DFT results

breakup of the free negative ion SiF<sub>2</sub>Br⁻ into SiFBr⁻ and F fragments by ωB97M-V//ωB97X-D3(BJ) (remark: not checked against measurements) => D(0 K) 6.47 eV
gas-phase dissociation of the weakly bound complex CHF<sub>2</sub>CHF⁻ into CHF<sub>2</sub>CH and F⁻, parent molecule: 1,2,2-trifluoroethyl radical by ωB97M-V//ωB97X-D3(BJ) (remark: not checked against measurements) => D(0 K) 3.76 eV
the gas-phase dissociation MoO2(OEt)⁺ → MoO(OEt)⁺ + O by ωB97M-V//ωB97X-D3(BJ) (remark: not checked against measurements) => D(0 K) 5.11 eV
gas-phase dissociation Zn(Me-amd)2⁻ (rearranged) → Zn(Me-amd) + Me-amd⁻, Me-amd: N,N'-dimethylacetamidinato by ωB97M-V//ωB97X-D3(BJ) (remark: not checked against measurements; the ion is at best metastable) => D(0 K) 1.59 eV